Calculated properties

compound	functional	remark	ΔE per atom for adding monolayer 1 from unstrained bulk metal (< 0 for wetting) [eV]	energy per atom to add ML 2, referenced to strain-free bulk metal [eV]	energy per atom to add ML 3, referenced to strain-free bulk metal [eV]	energy per unit area to cover the bare substrate with one monolayer taken from the bulk metal [J/m^2]	average energy per atom to desorb the whole first monolayer as free atoms [eV]	ΔE_bury per atom (first ML beneath one substrate layer) [eV]
pseudomorphic Co/Ir(100)	PBEsol	the same calculation in r2SCAN+rVV10 missed its lab check on wetting	-0.04	0.11	0.08	-0.09	5.86	0.19